Calculations on SrCo3P3O12 in Imma with r2SCAN+U (remark: without LO-TO splitting) yield an ω_max(Γ) of 1109 cm⁻¹.

Calculations on mobile electrons in NbTaLi2O6 in R3 with r2SCAN + SOC yield a thermopower S with 1e+18 carriers/cm³ at 300 K of -715 uV/K, a thermopower S with 1e+19 carriers/cm³ at 300 K of -517 uV/K, a thermopower S with 1e+20 carriers/cm³ at 300 K of -323 uV/K and a thermopower S with 1e+21 carriers/cm³ at 300 K of -149 uV/K.

Calculations on mobile electrons in Ga4GeSb2Se in I-42m with r2SCAN + SOC (remark: The undoped crystal's own electrons and holes change the coefficient by 10 μV/K or more up to 10¹⁸ per cm³ at 600 K and up to 10¹⁹ at 900 K, and the second set's often at heavier doping and lower temperature too. Those values hang on the gap, and on giving electrons and holes the same relaxation time. r2SCAN usually makes a gap too narrow. HSE06 gives these bands a gap of 0.58 eV) yield a (S²σ/τ)_max at T = 300 K of 3.7 ×10¹⁰ W/(m K² s), a (S²σ/τ)_max at T = 600 K of 13 ×10¹⁰ W/(m K² s) and a (S²σ/τ)_max at T = 900 K of 28 ×10¹⁰ W/(m K² s).

With r2SCAN, we obtain for LiK2BO3 in C2 (remark: signs depend on the cell's orientation) a piezoelectric modulus e14 of -0.15 C/m2, a piezoelectric modulus e16 of -0.03 C/m2, a piezoelectric modulus e21 of 0.02 C/m2, a piezoelectric modulus e22 of -0.02 C/m2, a piezoelectric modulus e23 of 0.03 C/m2 and a piezoelectric modulus e25 of 0.13 C/m2.

With r2SCAN + SOC, we obtain for SnZnP2 in P-4m2 (remark: The undoped crystal's own electrons and holes change the coefficient by 10 μV/K or more up to 10¹⁸ per cm³ at 900 K, and the second set's often at heavier doping and lower temperature too. Those values hang on the gap, and on giving electrons and holes the same relaxation time. r2SCAN usually makes a gap too narrow. HSE06 gives these bands a gap of 1.27 eV) an intrinsic Seebeck coefficient at 600 K with DOS scattering of -662 uV/K and an intrinsic Seebeck coefficient at 900 K with DOS scattering of -455 uV/K.

Calculations on PdZnMgO4 in Imma with r2SCAN yield a phonon free energy Fph(50 K) of 72 meV per atom, a phonon free energy Fph(100 K) of 71 meV per atom, a phonon free energy Fph(200 K) of 65 meV per atom, a phonon free energy Fph(298 K) of 51 meV per atom, a phonon free energy Fph(600 K) of -24 meV per atom and a phonon free energy Fph(1000 K) of -180 meV per atom.

With r2SCAN+rVV10, we obtain for orthorhombic PdS2 in Pbca (at T = 300 K) a lattice thermal conductivity of 23 W m⁻¹ K⁻¹, an isotopically pure κph of 24 W m⁻¹ K⁻¹, a lattice thermal conductivity at a crystallite size of 100 nm of 11 W m⁻¹ K⁻¹, a lattice thermal diffusivity αL of 12 mm²/s, a constant-volume heat capacity of 1.90 MJ/(m³ K) and an anharmonic linewidth/frequency (heat-capacity-weighted, %) of 0.57.

With r2SCAN, we obtain for AgF2 in Cmce (remark: has imaginary modes) a softest phonon mode frequency (negative if unstable) of -29 cm⁻¹, a high-frequency edge of the phonon DOS of 513 cm⁻¹ and a highest Γ-point LO phonon wavenumber of 513 cm⁻¹.

Calculations on SnSr3S4 in Pmm2 with r2SCAN+rVV10 and r2SCAN yield an elastic modulus c11 of 96.8 GPa, an elastic modulus c12 of 18.6 GPa, an elastic modulus c13 of 44.9 GPa, an elastic modulus c22 of 122 GPa, an elastic modulus c23 of 17.8 GPa and an elastic modulus c33 of 88.4 GPa.

Calculations on Ir3RuO8 in Immm with r2SCAN yield an orientation-averaged linear CTE (1000 K) of 5.7 ppm/°C and an orientation-averaged linear CTE (1300 K) of 5.9 ppm/°C.

Calculations on B2S3 in P21/c with r2SCAN+rVV10 yield a mean B on-site force constant of 323 N/m and a mean S on-site force constant of 246 N/m.

With r2SCAN, we obtain for TaCu3Se3S in R3m a nearest-neighbour bond length d(Ta–S) of 2.31 Å, a nearest-neighbour bond length d(Cu–S) of 2.32 Å and a nearest-neighbour bond length d(Ta–Se) of 2.44 Å.